Simulation summary

- B2Ru [Pmmn]: DFT (PBEsol) mean density of states in a window of roughly ±0.2 eV centred on EF 0.210 states/eV per atom
- alpha-MoSi2 [I4/mmm]: PBEsol+SOC mean density of states in a window of roughly ±0.2 eV centred on EF 0.088 states/eV per atom
- D022 Al3Ti [I4/mmm], at a pressure of 4.5 GPa: DFT (PBEsol) mean density of states in a window of roughly ±0.2 eV centred on EF 0.418 states/eV per atom, average Fermi velocity 4.711 10⁵ m/s, direction-averaged Drude plasma frequency 4.316 eV, intraband plasma frequency ωp (E ∥ ab) 4.437 eV, Drude plasma energy ħω_p along the c axis 4.064 eV, bulk resistivity × MFP, directional mean 14.11 10⁻¹⁶ Ω m²
- NbTa2Te6 [Cm]: PBE+D3(BJ) mean density of states in a window of roughly ±0.2 eV centred on EF 0.383 states/eV per atom
- Ag2Al3Co2 [Cm]: BLYP mean density of states in a window of roughly ±0.2 eV centred on EF 0.482 states/eV per atom
- Au3Ag3Sn2 [Pmm2]: DFT (PBE) mean density of states in a window of roughly ±0.2 eV centred on EF 0.308 states/eV per atom
- MnP-type NiSi [Pnma]: DFT (PBEsol) mean density of states in a window of roughly ±0.2 eV centred on EF 0.258 states/eV per atom
- CeCoFeGe2 [I-4m2], biaxial ε∥ = +2%, (001) plane: DFT (PBE) (remark: doubtful) mean density of states in a window of roughly ±0.2 eV centred on EF 1.262 states/eV per atom
- Al2Cu3Ni3 [R-3m], fixed Ni3Cu3Sn2 cell: DFT (PBE) mean density of states in a window of roughly ±0.2 eV centred on EF 0.566 states/eV per atom
- N3W4 [I4/mmm]: r2SCAN meta-GGA mean density of states in a window of roughly ±0.2 eV centred on EF 0.665 states/eV per atom
- CuNiRu2 [R3m]: WC mean density of states in a window of roughly ±0.2 eV centred on EF 1.127 states/eV per atom, average Fermi velocity 3.330 10⁵ m/s
- AgAl2Ti [P4/mmm], at a pressure of 1.5 GPa: DFT-LDA mean density of states in a window of roughly ±0.2 eV centred on EF 0.473 states/eV per atom, average Fermi velocity 4.638 10⁵ m/s